Computed values

hafnium(IV) silicate [Fmmm, #69] by SevenNet-0 (machine-learned potential) => ΔHf -3.0 eV/atom; vs experiment: HfSiO4 (hafnon (zircon structure), I41/amd): formation enthalpy = -2050.6 kJ/mol, or -3.5422 eV/atom (298 K, drop solution calorimetry)